DFT results

r2SCAN meta-GGA run on O_i near the SiO2/Si0.75Ge0.25(110) interface, Si0.75Ge0.25 strained to Si, 8.7 Å into the Si0.75Ge0.25 from interface 1, bonded to 2 Si at charge 0, Fermi level at the VBM of Si0.75Ge0.25, against O2 molecules (remark: one site in one model; not checked against measurements) finished: formation energy (charge 0) = -2.54 eV